Relaxed structures from a DFT study of the reaction O-H* + AlCl3 → O-AlCl2* + HCl (first ligand exchange) on hydroxylated monoclinic ZrO2(001), with 7.5 bridging OH per nm²

They can include metastable forms and reference structures, such as a clean host or a free molecule. Learned potentials proposed many of the starting structures, and made any amorphous part.

A slab (AlCl3H16O72Zr32), relaxed in r2SCAN+rVV10 with the first 36 atoms held:
124
Lattice="10.2553 0 0 0 10.4642 0 0 0 27.5" pbc="T T F"
H 3.344 1.965 6.001
H 8.471 1.965 6.001
H 3.344 7.197 6
H 8.47 7.197 6.002
O 3.894 1.322 6.456
O 9.021 1.323 6.457
O 3.893 6.554 6.456
O 9.021 6.554 6.457
H 0.603 0.282 6.557
H 5.73 0.278 6.562
H 0.602 5.511 6.561
H 5.73 5.51 6.561
O 4.349 3.903 6.783
O 9.478 3.904 6.783
O 4.349 9.136 6.783
O 9.477 9.136 6.783
O 1.222 0.825 7.076
O 6.349 0.824 7.077
O 1.222 6.057 7.077
O 6.349 6.056 7.077
Zr 3.026 5.014 7.702
Zr 8.153 5.014 7.702
Zr 3.026 10.246 7.702
Zr 8.154 10.246 7.702
Zr 5.121 2.435 7.93
Zr 10.249 2.435 7.93
Zr 5.122 7.667 7.93
Zr 10.249 7.667 7.93
O 1.74 3.493 8.247
O 6.868 3.492 8.246
O 1.74 8.725 8.247
O 6.868 8.724 8.246
O 3.649 1.244 9.036
O 8.777 1.244 9.037
O 3.649 6.476 9.036
O 8.777 6.476 9.037
O 4.07 3.924 9.344
O 9.195 3.924 9.341
O 4.068 9.156 9.337
O 9.195 9.155 9.337
O 0.867 1.63 9.836
O 5.991 1.636 9.835
O 0.863 6.865 9.837
O 5.991 6.868 9.845
Zr 2.499 2.794 10.239
Zr 7.619 2.804 10.243
Zr 2.495 8.031 10.236
Zr 7.624 8.035 10.242
Zr 4.759 0.227 10.673
Zr 9.882 0.225 10.672
Zr 4.767 5.455 10.681
Zr 9.887 5.457 10.674
O 1.315 4.278 10.987
O 6.443 4.282 11.009
O 1.296 9.498 11.004
O 6.432 9.506 11
O 3.186 1.335 11.632
O 8.314 1.341 11.624
O 3.192 6.573 11.627
O 8.317 6.57 11.638
O 3.665 3.879 11.936
O 8.793 3.887 11.93
O 3.648 9.121 11.914
O 8.78 9.112 11.92
O 0.402 0.936 12.547
O 5.546 0.951 12.539
O 0.416 6.162 12.553
O 5.534 6.171 12.575
Zr 2.093 4.964 12.866
Zr 7.233 4.998 12.904
Zr 2.078 10.231 12.873
Zr 7.226 10.24 12.873
Zr 4.362 2.413 13.327
Zr 9.488 2.439 13.311
Zr 9.462 7.638 13.313
Zr 4.328 7.661 13.291
O 0.924 3.515 13.673
O 6.009 3.569 13.698
O 0.845 8.81 13.724
O 5.954 8.839 13.702
O 2.773 1.282 14.236
O 7.92 1.314 14.22
O 2.744 6.504 14.228
O 7.872 6.565 14.249
O 8.359 4.021 14.529
O 3.181 9.194 14.486
O 8.318 9.232 14.49
O 3.239 3.949 14.563
O 5.134 1.709 15.269
O 10.244 1.693 15.279
O 5.013 7.026 15.293
O 10.204 6.958 15.266
H 0.942 5.276 15.533
Zr 6.893 2.758 15.607
Zr 1.696 8.018 15.591
Zr 6.799 8.057 15.608
Zr 1.713 2.657 15.671
Zr 3.881 0.169 15.838
Zr 3.872 5.438 15.806
Zr 8.951 0.188 15.873
Zr 8.811 5.538 15.995
O 0.66 4.578 16.148
O 5.612 4.379 16.406
O 0.543 9.642 16.441
O 5.68 9.689 16.49
O 2.656 1.304 16.81
O 7.586 1.257 16.771
O 2.366 6.394 16.797
O 7.3 6.514 16.758
H 6.203 4.978 16.91
H 6.317 10.299 16.918
O 3.013 8.994 16.987
O 8.154 9.035 17.025
H 1.142 10.147 17.016
O 8.095 3.861 17.056
O 2.922 3.967 17.166
H 8.607 8.457 17.648
H 8.668 3.37 17.67
H 3.375 3.403 17.803
H 3.254 8.576 17.818
Al 1.533 5.071 17.88
Cl 0.511 2.903 18.321
Cl 9.892 6.29 18.322
Cl 2.554 5.439 19.751

A slab (AlCl3H16O72Zr32), relaxed in r2SCAN+rVV10 with the first 36 atoms held:
124
Lattice="10.2553 0 0 0 10.4642 0 0 0 27.5" pbc="T T F"
H 3.344 1.965 6.001
H 8.471 1.965 6.001
H 3.344 7.197 6
H 8.47 7.197 6.002
O 3.894 1.322 6.456
O 9.021 1.323 6.457
O 3.893 6.554 6.456
O 9.021 6.554 6.457
H 0.603 0.282 6.557
H 5.73 0.278 6.562
H 0.602 5.511 6.561
H 5.73 5.51 6.561
O 4.349 3.903 6.783
O 9.478 3.904 6.783
O 4.349 9.136 6.783
O 9.477 9.136 6.783
O 1.222 0.825 7.076
O 6.349 0.824 7.077
O 1.222 6.057 7.077
O 6.349 6.056 7.077
Zr 3.026 5.014 7.702
Zr 8.153 5.014 7.702
Zr 3.026 10.246 7.702
Zr 8.154 10.246 7.702
Zr 5.121 2.435 7.93
Zr 10.249 2.435 7.93
Zr 5.122 7.667 7.93
Zr 10.249 7.667 7.93
O 1.74 3.493 8.247
O 6.868 3.492 8.246
O 1.74 8.725 8.247
O 6.868 8.724 8.246
O 3.649 1.244 9.036
O 8.777 1.244 9.037
O 3.649 6.476 9.036
O 8.777 6.476 9.037
O 4.069 3.923 9.336
O 9.196 3.923 9.334
O 4.073 9.157 9.338
O 9.194 9.158 9.343
O 5.993 1.633 9.843
O 0.86 6.876 9.846
O 5.991 6.868 9.834
O 0.854 1.646 9.851
Zr 2.498 2.799 10.237
Zr 7.627 2.798 10.241
Zr 2.498 8.036 10.24
Zr 7.618 8.036 10.241
Zr 4.765 0.221 10.679
Zr 9.885 0.224 10.683
Zr 4.754 5.458 10.669
Zr 9.889 5.453 10.667
O 1.316 4.285 10.985
O 6.435 4.275 10.989
O 1.32 9.531 10.976
O 6.44 9.513 11.012
O 3.191 1.338 11.631
O 3.186 6.567 11.626
O 8.317 6.569 11.616
O 8.305 1.337 11.657
O 3.657 3.879 11.92
O 8.787 3.87 11.909
O 3.666 9.11 11.918
O 8.783 9.118 11.931
O 5.547 6.179 12.532
O 0.393 0.913 12.578
O 5.536 0.939 12.573
O 0.39 6.142 12.564
Zr 7.229 5.006 12.847
Zr 2.083 4.983 12.875
Zr 2.099 10.222 12.873
Zr 7.225 10.235 12.902
Zr 4.325 2.417 13.312
Zr 9.468 2.413 13.33
Zr 4.354 7.645 13.308
Zr 9.49 7.665 13.301
O 0.915 8.751 13.632
O 0.866 3.535 13.675
O 5.98 3.588 13.696
O 6.019 8.79 13.697
O 2.755 1.287 14.225
O 2.771 6.519 14.211
O 7.904 6.54 14.2
O 7.866 1.308 14.312
O 3.194 3.969 14.502
O 8.334 3.993 14.464
O 3.23 9.208 14.502
O 8.376 9.252 14.534
O 5.062 1.773 15.309
O 10.171 1.766 15.342
O 5.108 6.929 15.27
O 10.208 7.014 15.294
Zr 1.706 2.78 15.634
Zr 6.796 2.844 15.56
Zr 1.734 8.004 15.582
Zr 6.856 7.993 15.59
Zr 8.957 5.458 15.813
Zr 3.792 0.219 15.868
Zr 8.93 0.235 15.94
Zr 3.796 5.442 15.856
O 0.506 9.651 16.276
O 5.627 4.445 16.445
O 0.555 4.484 16.358
O 5.558 9.533 16.393
O 2.481 1.336 16.786
H 6.268 5.098 16.798
O 7.599 6.516 16.768
O 2.488 6.569 16.781
O 7.385 1.311 16.9
O 8.147 3.841 16.927
H 1.156 5.044 16.884
H 1.053 10.134 16.92
O 2.957 3.894 17.079
O 8.039 9.109 17.074
O 2.874 9.151 17.089
H 5.937 9.775 17.258
H 3.45 3.28 17.628
H 3.381 8.519 17.607
H 8.471 8.546 17.721
H 7.938 3.866 17.875
Cl 9.659 0.814 18.701
Al 7.519 1.237 18.654
Cl 6.194 10.231 19.454
Cl 7.073 3.068 19.667

A slab (AlCl3H16O72Zr32), relaxed in r2SCAN+rVV10 with the first 36 atoms held:
124
Lattice="10.2553 0 0 0 10.4642 0 0 0 27.5" pbc="T T F"
H 3.344 1.965 6.001
H 8.471 1.965 6.001
H 3.344 7.197 6
H 8.47 7.197 6.002
O 3.894 1.322 6.456
O 9.021 1.323 6.457
O 3.893 6.554 6.456
O 9.021 6.554 6.457
H 0.603 0.282 6.557
H 5.73 0.278 6.562
H 0.602 5.511 6.561
H 5.73 5.51 6.561
O 4.349 3.903 6.783
O 9.478 3.904 6.783
O 4.349 9.136 6.783
O 9.477 9.136 6.783
O 1.222 0.825 7.076
O 6.349 0.824 7.077
O 1.222 6.057 7.077
O 6.349 6.056 7.077
Zr 3.026 5.014 7.702
Zr 8.153 5.014 7.702
Zr 3.026 10.246 7.702
Zr 8.154 10.246 7.702
Zr 5.121 2.435 7.93
Zr 10.249 2.435 7.93
Zr 5.122 7.667 7.93
Zr 10.249 7.667 7.93
O 1.74 3.493 8.247
O 6.868 3.492 8.246
O 1.74 8.725 8.247
O 6.868 8.724 8.246
O 3.649 1.244 9.036
O 8.777 1.244 9.037
O 3.649 6.476 9.036
O 8.777 6.476 9.037
O 4.072 3.924 9.331
O 9.194 3.923 9.335
O 4.071 9.155 9.347
O 9.199 9.16 9.339
O 5.988 1.634 9.845
O 5.994 6.868 9.831
O 0.85 1.66 9.856
O 0.852 6.89 9.862
Zr 2.501 2.8 10.235
Zr 7.623 2.797 10.238
Zr 7.622 8.036 10.237
Zr 2.492 8.043 10.25
Zr 4.762 0.221 10.685
Zr 9.896 0.222 10.676
Zr 9.882 5.449 10.672
Zr 4.759 5.46 10.665
O 1.319 4.289 10.977
O 6.434 4.277 10.989
O 6.443 9.513 11.001
O 1.354 9.571 10.961
O 3.185 1.341 11.642
O 8.322 1.337 11.634
O 3.185 6.572 11.631
O 8.317 6.58 11.623
O 3.66 3.883 11.903
O 8.775 3.876 11.914
O 8.802 9.117 11.918
O 3.671 9.122 11.958
O 5.542 6.179 12.533
O 0.395 0.89 12.6
O 5.537 0.935 12.567
O 0.367 6.097 12.573
Zr 2.094 5.002 12.855
Zr 7.214 4.99 12.87
Zr 2.1 10.219 12.901
Zr 7.231 10.222 12.892
Zr 4.34 2.429 13.294
Zr 9.449 2.408 13.307
Zr 4.365 7.645 13.321
Zr 9.485 7.656 13.284
O 1.019 8.609 13.511
O 0.877 3.54 13.67
O 5.977 3.584 13.694
O 6.015 8.784 13.687
O 7.877 1.298 14.234
O 2.778 6.515 14.228
O 7.915 6.522 14.211
O 2.773 1.297 14.26
O 3.197 3.991 14.476
O 8.327 3.984 14.492
O 8.362 9.218 14.508
O 3.268 9.21 14.625
O 5.057 1.764 15.283
O 10.139 1.841 15.303
O 5.126 6.919 15.264
O 10.219 6.988 15.297
Zr 1.664 2.811 15.547
Zr 1.712 7.965 15.549
Zr 6.843 2.798 15.636
Zr 6.888 7.966 15.582
Zr 3.906 0.261 15.898
Zr 8.901 0.265 15.923
Zr 3.827 5.431 15.86
Zr 8.939 5.435 15.853
O 0.558 9.715 15.891
H 1.132 0.006 16.146
O 0.554 4.468 16.393
O 5.593 9.531 16.401
O 5.632 4.419 16.471
O 2.205 1.147 16.741
O 7.455 1.313 16.776
O 7.565 6.48 16.766
O 2.574 6.619 16.804
H 6.264 5.02 16.916
O 2.964 3.778 17.01
H 1.151 4.976 16.967
O 8.135 9.064 17.006
H 6.15 10.067 16.995
O 8.146 3.859 17.059
O 2.683 9.247 17.336
H 3.507 3.213 17.577
H 8.63 3.229 17.602
H 3.121 8.55 17.846
H 8.214 8.84 17.936
Al 2.126 0.257 18.347
Cl 10.136 0.804 18.413
Cl 4.377 1.099 18.438
Cl 2.182 9.947 20.33

A slab (AlCl3H16O72Zr32), relaxed in r2SCAN+rVV10 with the first 36 atoms held:
124
Lattice="10.2553 0 0 0 10.4642 0 0 0 27.5" pbc="T T F"
H 3.344 1.965 6.001
H 8.471 1.965 6.001
H 3.344 7.197 6
H 8.47 7.197 6.002
O 3.894 1.322 6.456
O 9.021 1.323 6.457
O 3.894 6.554 6.456
O 9.021 6.554 6.456
H 0.603 0.282 6.557
H 5.73 0.278 6.562
H 0.602 5.511 6.561
H 5.73 5.51 6.561
O 4.349 3.903 6.783
O 9.478 3.904 6.783
O 4.349 9.136 6.783
O 9.477 9.136 6.783
O 1.222 0.825 7.076
O 6.349 0.824 7.078
O 1.222 6.057 7.077
O 6.349 6.056 7.077
Zr 3.026 5.014 7.702
Zr 8.153 5.014 7.702
Zr 3.026 10.246 7.702
Zr 8.154 10.246 7.702
Zr 5.121 2.435 7.93
Zr 10.249 2.435 7.93
Zr 5.122 7.667 7.93
Zr 10.249 7.667 7.93
O 1.74 3.493 8.247
O 6.868 3.492 8.246
O 1.74 8.725 8.247
O 6.868 8.724 8.246
O 3.649 1.244 9.036
O 8.777 1.244 9.037
O 3.649 6.476 9.036
O 8.777 6.476 9.036
O 4.069 3.923 9.336
O 9.196 3.923 9.334
O 4.073 9.157 9.338
O 9.194 9.158 9.343
O 5.993 1.633 9.844
O 0.86 6.876 9.847
O 5.991 6.868 9.834
O 0.855 1.645 9.851
Zr 2.497 2.798 10.237
Zr 7.627 2.797 10.24
Zr 2.498 8.035 10.24
Zr 7.619 8.035 10.241
Zr 4.765 0.221 10.679
Zr 9.885 0.223 10.683
Zr 4.754 5.457 10.669
Zr 9.889 5.452 10.668
O 1.316 4.284 10.986
O 6.435 4.275 10.989
O 1.319 9.529 10.977
O 6.44 9.513 11.011
O 3.191 1.337 11.63
O 3.187 6.567 11.627
O 8.318 6.569 11.616
O 8.305 1.337 11.658
O 3.657 3.878 11.921
O 8.787 3.87 11.909
O 3.666 9.109 11.919
O 8.783 9.117 11.931
O 5.547 6.178 12.532
O 0.393 0.913 12.578
O 5.536 0.937 12.573
O 0.391 6.142 12.564
Zr 7.229 5.005 12.848
Zr 2.083 4.982 12.876
Zr 2.099 10.221 12.873
Zr 7.224 10.234 12.902
Zr 4.325 2.416 13.312
Zr 9.467 2.412 13.329
Zr 4.354 7.643 13.308
Zr 9.49 7.664 13.301
O 0.914 8.75 13.632
O 0.865 3.535 13.677
O 5.98 3.587 13.695
O 6.019 8.79 13.697
O 2.755 1.285 14.224
O 2.771 6.517 14.211
O 7.904 6.54 14.2
O 7.866 1.308 14.312
O 3.193 3.967 14.503
O 8.334 3.992 14.465
O 3.23 9.206 14.503
O 8.376 9.251 14.534
O 5.063 1.772 15.309
O 10.171 1.764 15.342
O 5.107 6.93 15.27
O 10.208 7.014 15.295
Zr 1.705 2.779 15.634
Zr 6.796 2.844 15.561
Zr 1.734 8.004 15.583
Zr 6.856 7.992 15.59
Zr 8.957 5.457 15.813
Zr 3.792 0.219 15.868
Zr 8.931 0.233 15.94
Zr 3.795 5.441 15.856
O 0.505 9.649 16.277
O 5.627 4.445 16.445
O 0.554 4.481 16.362
O 5.558 9.532 16.393
O 2.482 1.337 16.787
H 6.267 5.098 16.797
O 7.599 6.515 16.768
O 2.492 6.572 16.782
O 7.386 1.31 16.9
O 8.146 3.841 16.928
H 1.154 5.034 16.894
H 1.051 10.131 16.923
O 2.955 3.896 17.08
O 8.04 9.107 17.074
O 2.874 9.152 17.091
H 5.938 9.776 17.257
H 3.449 3.283 17.631
H 3.38 8.522 17.609
H 8.472 8.547 17.723
H 7.938 3.865 17.877
Cl 9.66 0.812 18.702
Al 7.52 1.235 18.655
Cl 6.195 10.228 19.454
Cl 7.074 3.064 19.669

A slab (H16O72Zr32), relaxed in r2SCAN+rVV10 with the first 36 atoms held:
120
Lattice="10.2553 0 0 0 10.4642 0 0 0 27.5" pbc="T T F"
H 3.344 1.965 6.001
H 8.471 1.965 6.001
H 3.344 7.197 6
H 8.47 7.197 6.002
O 3.894 1.322 6.456
O 9.021 1.323 6.457
O 3.894 6.554 6.456
O 9.021 6.554 6.456
H 0.603 0.282 6.557
H 5.73 0.278 6.562
H 0.602 5.511 6.561
H 5.73 5.51 6.561
O 4.349 3.903 6.783
O 9.478 3.904 6.783
O 4.349 9.136 6.783
O 9.477 9.136 6.783
O 1.222 0.825 7.076
O 6.349 0.824 7.078
O 1.222 6.057 7.077
O 6.349 6.056 7.077
Zr 3.026 5.014 7.702
Zr 8.153 5.014 7.702
Zr 3.026 10.246 7.702
Zr 8.154 10.246 7.702
Zr 5.121 2.435 7.93
Zr 10.249 2.435 7.93
Zr 5.122 7.667 7.93
Zr 10.249 7.667 7.93
O 1.74 3.493 8.247
O 6.868 3.492 8.246
O 1.74 8.725 8.247
O 6.868 8.724 8.246
O 3.649 1.244 9.036
O 8.777 1.244 9.037
O 3.649 6.476 9.036
O 8.777 6.476 9.036
O 4.071 3.927 9.329
O 9.192 3.924 9.347
O 4.067 9.151 9.336
O 9.197 9.161 9.34
O 0.866 1.627 9.831
O 5.99 1.636 9.841
O 0.869 6.855 9.838
O 5.99 6.87 9.844
Zr 2.499 2.795 10.23
Zr 7.618 2.804 10.247
Zr 2.497 8.026 10.242
Zr 7.626 8.032 10.239
Zr 4.763 0.211 10.666
Zr 9.879 0.238 10.678
Zr 4.762 5.453 10.677
Zr 9.884 5.46 10.684
O 1.281 4.245 11.024
O 6.444 4.289 10.998
O 1.297 9.507 10.992
O 6.441 9.5 10.998
O 3.198 1.329 11.605
O 8.312 1.34 11.634
O 3.177 6.555 11.644
O 8.309 6.571 11.638
O 3.656 3.873 11.878
O 8.784 3.889 11.949
O 3.649 9.09 11.918
O 8.786 9.117 11.924
O 5.546 0.915 12.538
O 0.425 0.99 12.563
O 0.408 6.189 12.552
O 5.521 6.151 12.577
Zr 2.09 10.212 12.848
Zr 2.088 4.982 12.869
Zr 7.228 5.013 12.899
Zr 7.221 10.227 12.875
Zr 4.388 2.43 13.264
Zr 9.466 2.451 13.343
Zr 9.461 7.659 13.322
Zr 4.318 7.614 13.353
O 6.059 3.526 13.66
O 0.831 8.837 13.698
O 5.951 8.802 13.701
O 0.824 3.654 13.795
O 2.833 1.257 14.168
O 7.898 1.328 14.225
O 7.853 6.578 14.245
O 2.69 6.487 14.266
O 3.297 3.931 14.414
O 3.18 9.191 14.487
O 8.297 9.244 14.499
O 8.338 4.044 14.568
O 5.099 1.752 15.277
O 4.983 7 15.346
O 10.171 7.014 15.316
O 10.182 1.783 15.359
Zr 1.812 2.632 15.5
Zr 6.827 2.784 15.611
Zr 6.747 8.03 15.599
Zr 1.687 8.079 15.613
Zr 3.865 0.176 15.832
Zr 8.902 0.225 15.872
Zr 3.593 5.354 15.913
Zr 8.844 5.556 15.949
O 5.485 4.392 16.44
O 0.494 9.693 16.457
O 5.66 9.682 16.468
O 2.529 1.235 16.752
O 7.5 1.266 16.775
O 2.271 4.048 16.756
H 6.089 5.083 16.782
O 7.413 6.516 16.801
O 2.366 6.651 16.853
H 1.135 10.281 16.902
H 6.298 10.308 16.877
O 8.161 3.844 17.032
O 8.095 9.073 17.046
O 2.986 9.128 17.062
H 1.032 5.97 17.298
O 0.168 5.465 17.52
H 3.469 8.432 17.513
H 8.62 8.47 17.575
H 0.539 4.597 17.748
H 8.04 3.741 17.979

A slab (AlCl2H15O72Zr32), relaxed in r2SCAN+rVV10 with the first 36 atoms held:
122
Lattice="10.2553 0 0 0 10.4642 0 0 0 27.5" pbc="T T F"
H 3.344 1.965 6.001
H 8.471 1.965 6.001
H 3.344 7.197 6
H 8.47 7.197 6.002
O 3.894 1.322 6.456
O 9.021 1.323 6.457
O 3.893 6.554 6.456
O 9.021 6.554 6.457
H 0.603 0.282 6.557
H 5.73 0.278 6.562
H 0.602 5.511 6.561
H 5.73 5.51 6.561
O 4.349 3.903 6.783
O 9.478 3.904 6.783
O 4.349 9.136 6.783
O 9.477 9.136 6.783
O 1.222 0.825 7.076
O 6.349 0.824 7.077
O 1.222 6.057 7.077
O 6.349 6.056 7.077
Zr 3.026 5.014 7.702
Zr 8.153 5.014 7.702
Zr 3.026 10.246 7.702
Zr 8.154 10.246 7.702
Zr 5.121 2.435 7.93
Zr 10.249 2.435 7.93
Zr 5.122 7.667 7.93
Zr 10.249 7.667 7.93
O 1.74 3.493 8.247
O 6.868 3.492 8.246
O 1.74 8.725 8.247
O 6.868 8.724 8.246
O 3.649 1.244 9.036
O 8.777 1.244 9.037
O 3.649 6.476 9.036
O 8.777 6.476 9.037
O 4.069 3.925 9.346
O 9.195 3.922 9.343
O 4.067 9.156 9.338
O 9.198 9.155 9.335
O 0.867 1.631 9.835
O 5.989 1.641 9.841
O 0.867 6.86 9.829
O 5.988 6.871 9.85
Zr 2.497 2.797 10.242
Zr 7.618 2.805 10.246
Zr 2.493 8.031 10.236
Zr 7.626 8.034 10.24
Zr 4.758 0.226 10.671
Zr 9.885 0.225 10.673
Zr 4.767 5.453 10.686
Zr 9.888 5.456 10.67
O 1.309 4.271 11.001
O 6.444 4.283 11.01
O 1.299 9.5 11.004
O 6.437 9.513 10.989
O 3.19 1.338 11.625
O 8.314 1.341 11.629
O 3.192 6.575 11.631
O 8.32 6.566 11.628
O 3.658 3.881 11.941
O 8.79 3.887 11.941
O 3.652 9.122 11.917
O 8.784 9.111 11.912
O 0.43 6.182 12.526
O 0.407 0.946 12.55
O 5.537 0.934 12.555
O 5.526 6.155 12.588
Zr 2.085 4.988 12.876
Zr 7.236 4.999 12.914
Zr 2.086 10.235 12.876
Zr 7.222 10.223 12.87
Zr 4.362 2.413 13.321
Zr 9.464 2.424 13.317
Zr 9.469 7.633 13.302
Zr 4.337 7.67 13.294
O 0.875 3.564 13.7
O 6.016 3.558 13.703
O 0.858 8.81 13.721
O 5.992 8.791 13.676
O 2.779 1.286 14.216
O 7.893 1.297 14.223
O 2.762 6.525 14.238
O 7.915 6.541 14.225
O 3.224 3.967 14.538
O 3.195 9.21 14.501
O 8.334 9.212 14.484
O 8.365 3.992 14.556
O 10.251 6.926 15.238
O 5.094 1.747 15.319
O 10.217 1.706 15.287
O 5.032 7.022 15.307
Zr 1.654 2.785 15.618
Zr 6.875 2.769 15.626
Zr 1.691 8.017 15.579
Zr 6.841 8.005 15.6
Zr 3.89 5.436 15.786
Zr 3.798 0.233 15.861
Zr 8.927 0.187 15.855
Zr 8.97 5.456 15.993
O 5.632 4.431 16.392
O 0.513 9.637 16.406
O 5.622 9.655 16.426
O 0.53 4.322 16.511
O 7.401 6.454 16.71
O 7.599 1.276 16.786
O 2.505 1.378 16.794
H 6.27 5.08 16.783
O 2.446 6.436 16.848
H 6.246 10.231 16.907
O 8.108 9.046 17.04
O 2.932 9.077 17.043
H 1.103 10.118 17.01
O 8.055 3.854 17.113
O 2.928 3.995 17.159
H 8.639 8.441 17.574
H 8.527 3.262 17.703
H 3.419 8.524 17.659
H 3.351 3.409 17.795
Al 1.512 5.173 17.762
Cl 9.985 6.552 18.274
Cl 1.873 4.608 19.8

A slab (AlCl2H15O72Zr32), relaxed in r2SCAN+rVV10 with the first 36 atoms held:
122
Lattice="10.2553 0 0 0 10.4642 0 0 0 27.5" pbc="T T F"
H 3.344 1.965 6.001
H 8.471 1.965 6.001
H 3.344 7.197 6
H 8.47 7.197 6.002
O 3.894 1.322 6.456
O 9.021 1.323 6.457
O 3.894 6.554 6.456
O 9.021 6.554 6.456
H 0.603 0.282 6.557
H 5.73 0.278 6.562
H 0.602 5.511 6.561
H 5.73 5.51 6.561
O 4.349 3.903 6.783
O 9.478 3.904 6.783
O 4.349 9.136 6.783
O 9.477 9.136 6.783
O 1.222 0.825 7.076
O 6.349 0.824 7.078
O 1.222 6.057 7.077
O 6.349 6.056 7.077
Zr 3.026 5.014 7.702
Zr 8.153 5.014 7.702
Zr 3.026 10.246 7.702
Zr 8.154 10.246 7.702
Zr 5.121 2.435 7.93
Zr 10.249 2.435 7.93
Zr 5.122 7.667 7.93
Zr 10.249 7.667 7.93
O 1.74 3.493 8.247
O 6.868 3.492 8.246
O 1.74 8.725 8.247
O 6.868 8.724 8.246
O 3.649 1.244 9.036
O 8.777 1.244 9.037
O 3.649 6.476 9.036
O 8.777 6.476 9.036
O 4.069 3.925 9.346
O 9.194 3.922 9.343
O 4.067 9.156 9.338
O 9.198 9.155 9.335
O 0.867 1.63 9.835
O 5.989 1.641 9.841
O 0.867 6.86 9.829
O 5.989 6.87 9.85
Zr 2.497 2.797 10.242
Zr 7.618 2.805 10.246
Zr 2.493 8.031 10.236
Zr 7.626 8.034 10.24
Zr 4.758 0.226 10.671
Zr 9.884 0.225 10.673
Zr 4.767 5.453 10.686
Zr 9.888 5.456 10.67
O 1.308 4.271 11.001
O 6.443 4.283 11.01
O 1.299 9.5 11.004
O 6.436 9.513 10.989
O 3.19 1.338 11.625
O 8.314 1.341 11.629
O 3.192 6.574 11.631
O 8.319 6.566 11.628
O 3.657 3.881 11.941
O 8.79 3.887 11.941
O 3.652 9.122 11.917
O 8.784 9.111 11.913
O 0.43 6.181 12.526
O 0.407 0.946 12.55
O 5.537 0.934 12.554
O 5.527 6.155 12.587
Zr 2.085 4.988 12.876
Zr 7.236 4.999 12.914
Zr 2.085 10.235 12.876
Zr 7.222 10.223 12.87
Zr 4.362 2.412 13.321
Zr 9.464 2.424 13.317
Zr 9.469 7.632 13.302
Zr 4.338 7.671 13.294
O 0.875 3.565 13.701
O 6.015 3.56 13.704
O 0.857 8.811 13.721
O 5.992 8.793 13.676
O 2.779 1.286 14.216
O 7.893 1.297 14.223
O 2.762 6.525 14.237
O 7.915 6.54 14.225
O 3.223 3.967 14.538
O 3.194 9.209 14.501
O 8.334 9.211 14.485
O 8.365 3.991 14.557
O 10.251 6.925 15.237
O 5.094 1.746 15.318
O 10.217 1.706 15.287
O 5.033 7.021 15.306
Zr 1.654 2.785 15.619
Zr 6.875 2.769 15.626
Zr 1.69 8.017 15.578
Zr 6.841 8.005 15.601
Zr 3.889 5.437 15.786
Zr 3.798 0.233 15.862
Zr 8.927 0.187 15.855
Zr 8.97 5.456 15.994
O 5.629 4.428 16.396
O 0.512 9.636 16.406
O 5.621 9.654 16.428
O 0.531 4.323 16.511
O 7.403 6.457 16.711
O 7.6 1.278 16.787
O 2.506 1.379 16.794
H 6.267 5.072 16.793
O 2.446 6.436 16.847
H 6.244 10.228 16.912
O 8.107 9.049 17.042
O 2.93 9.077 17.043
H 1.101 10.113 17.013
O 8.051 3.856 17.115
O 2.928 3.995 17.159
H 8.639 8.443 17.574
H 8.523 3.264 17.705
H 3.415 8.525 17.661
H 3.357 3.412 17.794
Al 1.513 5.173 17.762
Cl 9.986 6.552 18.274
Cl 1.879 4.612 19.8
